According to DFT (r2SCAN), a Zn atom (with a share of the trapped electrons; neighbours O at 1.90, 1.97 and 2.48 Å; nearest metal Zn at 2.68 Å; 1.4 Å from the defect) at an O vacancy (charge 0; the missing O was bonded to 1 In and 2 Zn; nearest metals Zn at 1.4 Å, In at 1.7 Å, Zn at 1.8 Å, In at 3.2 Å and Zn at 3.5 Å) in amorphous InGaZnO4 (cooled at 270 K/ps) (remark: not checked against measurements; a learned potential made the glass; the structure isn't a minimum in HSE06; with the core hole its sign may differ) has an initial-state Zn 1s core-level binding energy shift relative to the Zn average in the defect-free film of 1.26 eV and an initial-state Zn 1s core-level binding energy shift relative to the same atom in the defect-free structure of 1.29 eV.